Calculated properties

Calculations on Hf₄ZrTiN₄O₆ (Cm, no. 8) (pressure: 6 GPa) with DFT-r2SCAN yield an optical transition energy (median) of 7.361 eV.